Calculated properties

Compound	System	Theory	Remark	¹⁷O NMR quadrupolar coupling parameter C_Q [MHz]
amorphous InGaZnO4 of low density (4.75 g/cm³)	O atom (bonded to 1 In and 2 Ga; 3.53 Å from the defect) at interstitial H (charge -1; as H on metal; nearest metals Zn at 1.7 Å, In at 1.8 Å, Zn at 2.9 Å, In at 3.2 Å and Ga at 3.3 Å)	HSE06 on r2SCAN geometries	such values missed their lab check; a learned potential made the glass; usually not the lowest form at this charge	5.45